First-principles data

Calculations on TlEr₃ in Pm3̄m with PBEsol, at 300 K with vibrations yield an atomic volume at 300 K with phonon contributions (PBEsol) of 26.54 A^3/atom. With r²SCAN, we obtain for Nb₂Ta in I4/mmm a magnetization M of 0.00 Bohr magnetons per atom.